With HSE06, we obtain for Mn on Ga's site next to Zn on Ga's site in wurtzite GaN in P63mc (charge -1, spin 2, about Cs symmetry, nucleus: Ga with 4 N at 1.92 to 1.95 Å, 3.2 Å from the atom with the most spin, mean of 2 alike) a ⁶⁹Ga quadrupolar coupling constant CQ of -4.39 MHz, an EFG asymmetry (Vxx − Vyy)/Vzz of 0.39, an integrated spin magnetization in the atom's Voronoi volume of 0.011 electrons, a s-projected spin magnetization within the atom's PAW sphere of 0.003 electrons, a p-orbital spin population in the atom's PAW sphere of 0.004 electrons and a d-orbital spin population in the atom's PAW sphere of 0.003 electrons.